r²SCAN+rVV10 run on Sc2Sr3O6 (R-3c) finished: net magnetization = 0.00 μB per atom
HSEsol run on Ag4MgZn7In4Te16 (I-4) finished: net magnetization = 0.00 μB per atom
r2SCAN run on Ta2Ti3C4 (P-3m1) finished: net magnetization = 0.00 μB per atom
r²SCAN+rVV10 run on CdKSb (P6_3/mmc) finished: net magnetization = 0.00 μB per atom
r2SCAN run on AlLi6 (R-3m) finished: net magnetization = 0.00 μB per atom
r²SCAN+rVV10 run on MoLuO4 (C2/c) finished: net magnetization = 0.00 μB per atom
r2SCAN run on Cu3ErSe3 (P-31m) (remark: 4f moments left out) finished: net magnetization = 0.00 μB per atom
r²SCAN+rVV10 run on Hf2CN4 (P-3m1) finished: net magnetization = 0.00 μB per atom